Crystal, Symmetry, System, Theory, ΔE_sub [eV]
AlCu7, #225, "substitutional Ga impurity at the Al site, 1 in 4", BEEF-vdW, 0.3